First-principles data

Compound	Space group	Functional	E_form [eV/atom]
BaPdAlGa	R3m, rhombohedral	r2SCAN+SOC	-0.59
BaPd2Sb	R-3m	PET-OMAD-S (machine-learned potential)	-0.76